Calculations on MgHgAs2O7 (C2) with MACE-MPA-0 (machine-learned potential) (remark: doubtful: it relaxed to a cell whose proportions differ from the given one's by over 8%) yield a volume of 14 Å³/atom.

Calculations on TaCo4Ni3Si4 (Pm) with PBE yield a mean density of states in a window of roughly ±0.4 eV centred on E_F of 0.766 states/eV per atom.